| crystal | symmetry | theory | remark | formation enthalpy [eV per atom] | experiment |
|---|---|---|---|---|---|
| Tl$_2$In$_2$IClBr$_2$ | P4mm | PET-OMAD-S (machine-learned potential) | - | -0.7 | - |
| Au3Ag2In2Sn3 | Pm | DFT (PBEsol) | - | -0.1 | - |
| Li$_2$BiF$_5$ | I4/m | SevenNet-l3i5+D3(BJ) (machine-learned potential) | - | -2.7 | - |
| 27R-carborundum | - | r2SCAN meta-GGA | - | -0.4 | SiC (phase not stated): formation enthalpy -65.3 kJ/mol (298 K) |
| CoCu | P-6m2 | r2SCAN meta-GGA | doubtful: it includes the strain energy of another functional's geometry | 0.1 | - |
| LiCrSSe | Cm | PET-OMat-S (machine-learned potential) | - | -0.9 | - |
| SnSiO$_4$ | Imm2 | DFT (PBEsol) | - | -2.0 | - |
| MgHgS$_2$ | P4/mmm | DFT (PBEsol) | - | -0.7 | - |